| Compound | System | Theory | Remark | Mixing energy relative to isostructural Bi2Te2Se and Sb2Te2Se sheets [meV/atom] |
|---|---|---|---|---|
| Bi3SbTe4Se2 | nanosheet | DFT (LDA) | doubtful: it includes the strain energy of another functional's geometry | 4.029 |